DFT results

PBEsol (partly with r2SCAN force constants) + T-matrix and Boltzmann transport gives Bi on In's site in bixbyite In2O3 in Ia-3 (C2-symmetric In site, charge +2, no free-carrier scattering) (remark: the same calculation in r2SCAN missed its lab check on dopants that give free carriers; the defect's scattering is probably a little low) a lattice thermal conductivity κ<sub>L</sub> (300 K, 1e17 defects/cm³) of 12.8 W/(m K), a lattice thermal conductivity κ<sub>L</sub> (300 K, 1e18 defects/cm³) of 12.8 W/(m K), a κ<sub>L</sub> at 300 K with 1 × 10¹⁹ defects/cm³ of 12.7 W/(m K), a lattice thermal conductivity (LTC) with 1 × 10^20 defects/cm^3 at T = 300 K of 11.7 W/(m K) and a lattice part of the thermal conductivity at 300 K with 1 × 10²¹ defects per cm³ of 8.10 W/(m K). HSE06 (partly with r2SCAN force constants) + T-matrix and Boltzmann transport gives the C interstitial in alpha-Al<sub>2</sub>O<sub>3</sub> in R-3c (-2 charge state, 1 × 10²⁰ defects per cm³, excluding phonon scattering by free carriers) (remark: the same calculation in r2SCAN missed its lab check on dopants that give free carriers; the defect's scattering is probably a little low) a lattice thermal conductivity perpendicular to the c axis at 300 K of 25.9 W/(m K) and a phonon thermal conductivity parallel to the c-axis at T = 300 K of 26.9 W/(m K). PBEsol (partly with r2SCAN force constants) + T-matrix and Boltzmann transport gives N on Sb's site in AlSb in F-43m (charge -1, 1 unpaired electron, no free-carrier scattering, 1e20 defects/cm³) (remark: the same calculation in r2SCAN missed its lab check on dopants that give free carriers; leaves out scattering by the defect's spin or reorientation) a κ<sub>lat</sub> at 300 K with the defects modeled as pure mass disorder of 26.5 W/(m K). HSE06 (partly with r2SCAN force constants) + T-matrix and Boltzmann transport predicts that substitutional Pd on the Mg site in MgO (neutral charge state, spin moment 2 μ<sub>B</sub>, defect density 1×10²⁰ cm⁻³) (remark: the same calculation in r2SCAN missed its lab check; leaves out scattering by the defect's spin or reorientation) has a κ<sub>lat</sub> at 300 K with the defects modeled as pure mass disorder of 44.8 W/(m K) and a lattice thermal conductivity κ<sub>L</sub> at 300 K including only the force-constant perturbation of the defect of 50.8 W/(m K). PBEsol (partly with r2SCAN force constants) + T-matrix and Boltzmann transport gives substitutional Pb on the Zn site in GaInZnO<sub>4</sub> in R3m (ordered cell, q = +2, no phonon-electron scattering, n<sub>def</sub> = 1e20 cm⁻³, isotropic average) (remark: the same calculation in r2SCAN missed its lab check on dopants that give free carriers; the defect's scattering is probably a little low; the real, disordered material conducts heat much less well) a k<sub>L</sub> (T = 300 K, boundary scattering length 20 nm) of 4.45 W/(m K), a k<sub>L</sub> (T = 300 K, boundary scattering length 100 nm) of 6.89 W/(m K) and a k<sub>L</sub> (T = 300 K, boundary scattering length 1000 nm) of 10.7 W/(m K). r2SCAN + T-matrix and Boltzmann transport predicts that substitutional Mg on the Ga site in corundum-type Ga<sub>2</sub>O<sub>3</sub> (+1 charge state, 1 × 10²⁰ defects per cm³, excluding phonon scattering by free carriers) (remark: this method missed its lab check on dopants that give free carriers; the defect's scattering is probably a little low) has a lattice thermal conductivity perpendicular to the c axis at 300 K of 13.7 W/(m K) and a phonon thermal conductivity parallel to the c-axis at T = 300 K of 14.7 W/(m K). PBEsol (partly with r2SCAN force constants) + T-matrix and Boltzmann transport gives S on C's site in 3C-SiC in F-43m (charge +1, 1 unpaired electron, no free-carrier scattering, 1e20 defects/cm³) (remark: the same calculation in r2SCAN missed its lab check on dopants that give free carriers; the defect's scattering is probably a little low; leaves out scattering by the defect's spin or reorientation; may not be converged in the phonon mesh) a k<sub>L</sub> (T = 300 K, boundary scattering length 20 nm) of 29.9 W/(m K), a k<sub>L</sub> (T = 300 K, boundary scattering length 100 nm) of 68.8 W/(m K) and a k<sub>L</sub> (T = 300 K, boundary scattering length 1000 nm) of 138 W/(m K). PBEsol (partly with r2SCAN force constants) + T-matrix and Boltzmann transport gives Te on Ge's site in diamond-cubic Ge in Fd-3m (charge +1, 1 unpaired electron, no free-carrier scattering, 1e20 defects/cm³) (remark: the same calculation in r2SCAN missed its lab check on dopants that give free carriers; leaves out scattering by the defect's spin or reorientation; from a small supercell, whose images affect the defect strongly; the host's gap nearly or wholly closes in this functional) a κ<sub>lat</sub> at 300 K with the defects modeled as pure mass disorder of 43.1 W/(m K) and a lattice thermal conductivity κ<sub>L</sub> at 300 K including only the force-constant perturbation of the defect of 38.3 W/(m K). PBEsol (partly with r2SCAN force constants) + T-matrix and Boltzmann transport gives the H interstitial in GaSb (+1 charge state, 1 × 10²⁰ defects per cm³, excluding phonon scattering by free carriers) (remark: the same calculation in r2SCAN missed its lab check on dopants that give free carriers; the defect's scattering is probably a little low; the host's gap nearly or wholly closes in this functional; rough, as an atom is too loosely held to be harmonic) a lattice thermal conductivity at 300 K with defect scattering from force-constant changes only (defect mass neglected) of 17.8 W/(m K). r2SCAN + T-matrix and Boltzmann transport predicts that substitutional Cu on the Hf site in monoclinic HfO<sub>2</sub> (charge -2, 1 unpaired electron, off-site Cu, no free-carrier scattering, direction-averaged) (remark: this method missed its lab check on dopants that give free carriers; the defect's scattering is probably a little low; leaves out scattering by the defect's spin or reorientation; the host's anharmonic force constants fit less well than usual) has a lattice thermal conductivity κ<sub>L</sub> (300 K, 1e17 defects/cm³) of 13.0 W/(m K), a lattice thermal conductivity κ<sub>L</sub> (300 K, 1e18 defects/cm³) of 13.0 W/(m K), a κ<sub>L</sub> at 300 K with 1 × 10¹⁹ defects/cm³ of 12.6 W/(m K), a lattice thermal conductivity (LTC) with 1 × 10^20 defects/cm^3 at T = 300 K of 10.3 W/(m K) and a lattice part of the thermal conductivity at 300 K with 1 × 10²¹ defects per cm³ of 5.28 W/(m K). HSE06 (partly with r2SCAN force constants) + T-matrix and Boltzmann transport predicts that substitutional Sr on the Si site in zinc-blende GeSi (ordered model, charge state 0, off-center Sr after relaxation, akin to a vacancy–interstitial complex) (remark: the same calculation in r2SCAN missed its lab check; rough, as it's largely extrapolated to long waves; rough, as its electronic state depends on the k-points; the real, disordered material conducts heat much less well; rough, as an atom is too loosely held to be harmonic) has a lattice part of the thermal conductivity at 300 K with 1 × 10²¹ defects per cm³ of 8.12 W/(m K). PBEsol (partly with r2SCAN force constants) + T-matrix and Boltzmann transport predicts that substitutional As on the N site in beta-Si<sub>3</sub>N<sub>4</sub> (6h N site, charge -2, As relaxed off-centre, no free-carrier scattering, 1×10²⁰ cm⁻³, direction-averaged) (remark: the same calculation in r2SCAN missed its lab check on dopants that give free carriers; the defect's scattering is probably a little low; may not be converged in the phonon mesh; this method makes the pure crystal's conductivity far too high) has a k<sub>L</sub> (T = 300 K, boundary scattering length 20 nm) of 13.7 W/(m K), a k<sub>L</sub> (T = 300 K, boundary scattering length 100 nm) of 22.1 W/(m K) and a k<sub>L</sub> (T = 300 K, boundary scattering length 1000 nm) of 33.5 W/(m K). r2SCAN + T-matrix and Boltzmann transport predicts that the N interstitial in Si (-1 charge state, 1 × 10²⁰ defects per cm³, excluding phonon scattering by free carriers) (remark: this method missed its lab check on dopants that give free carriers; rough, as an atom is too loosely held to be harmonic; its structure depends on the supercell's size) has a k<sub>L</sub> (T = 300 K, boundary scattering length 20 nm) of 14.5 W/(m K), a k<sub>L</sub> (T = 300 K, boundary scattering length 100 nm) of 29.6 W/(m K) and a k<sub>L</sub> (T = 300 K, boundary scattering length 1000 nm) of 51.3 W/(m K). r2SCAN + T-matrix and Boltzmann transport predicts that Ce on Ga's site in wurtzite GaN in P63mc (charge +1, no free-carrier scattering, 1e20 defects/cm³, averaged over directions) (remark: this method missed its lab check on dopants that give free carriers; the defect's scattering is probably a little low) has a lattice thermal conductivity κ<sub>L</sub> at 300 K including only the force-constant perturbation of the defect of 103 W/(m K). HSE06 (partly with r2SCAN force constants) + T-matrix and Boltzmann transport predicts that a vacancy on O's site in monoclinic ZrO2 in P21/c (fourfold O site, charge +2, no free-carrier scattering, 1e20 defects/cm³, axes a < b < c) (remark: the same calculation in r2SCAN missed its lab check on dopants that give free carriers; the defect's scattering is probably a little low; the host's anharmonic force constants fit less well than usual; a lower structure may have been missed; this charge state may not be the stable one) has a b-axis lattice thermal conductivity κ<sub>lat</sub> at 300 K of 9.50 W/(m K). r2SCAN + T-matrix and Boltzmann transport predicts that substitutional Y on the In site in InN (neutral point defects, number density 1·10²⁰ cm⁻³) (remark: this method missed its lab check) has a lattice thermal conductivity perpendicular to the c axis at 300 K of 86.2 W/(m K) and a phonon thermal conductivity parallel to the c-axis at T = 300 K of 88.7 W/(m K). r2SCAN + T-matrix and Boltzmann transport gives a vacant Se lattice site in ZnSe (+2 charge state, 1 × 10²⁰ defects per cm³, excluding phonon scattering by free carriers) (remark: this method missed its lab check on dopants that give free carriers; the defect's scattering is probably a little low; a lower structure may have been missed; this charge state may not be the stable one) a k<sub>L</sub> (T = 300 K, boundary scattering length 20 nm) of 2.89 W/(m K), a k<sub>L</sub> (T = 300 K, boundary scattering length 100 nm) of 4.68 W/(m K) and a k<sub>L</sub> (T = 300 K, boundary scattering length 1000 nm) of 6.98 W/(m K).